Simulation summary

r²SCAN predicts that orthorhombic AgSn2Sb3 in Immm has a bulk modulus K of 62 GPa.